Calculated properties

formula; case; functional; remark; result
CH3NC(CH2)NCH2 adsorbed on Ru(10-11); -; rev-vdW-DF2; -; "Bader net charge Q_ads -0.90 e; work function change upon adsorption at one adsorbate per 0.93 nm² -0.91 eV; highest harmonic wavenumber of the adsorbate 3069 cm^-1"
HNEtMe adsorbed on α-quartz SiO2(0001) with 9.7 geminal silanols per nm²; molecular adsorption, coverage 0.70 nm⁻²; r2SCAN+rVV10; at best metastable, as a reacted form is lower in r2SCAN+rVV10; "sum of the net atomic Bader charges over the adsorbate 0.13 e; shift in the local vacuum level above the surface upon adsorption -0.81 eV"
MoO* on Mo(321); -; rev-vdW-DF2; -; "Bader net charge Q_ads -0.81 e; work function change upon adsorption at one adsorbate per 1.11 nm² 0.05 eV; highest harmonic wavenumber of the adsorbate 495 cm^-1"